First-principles data

With DFT (LDA), we obtain for the Sc_W defect in MoWS₂Se₂ (P6̄m2, No. 187) (sublattice concentration 1/4) (remark: doubtful: it includes the strain energy of another functional's geometry) a substitution energy E_sub of -0.06 eV.
With PET-OMat-S (machine-learned potential), we obtain for Ni₂CoTiSi₂(010) surface (Pmc2₁, No. 26) (20.5 Å thick film) an E_surf of 2.08 J/m2.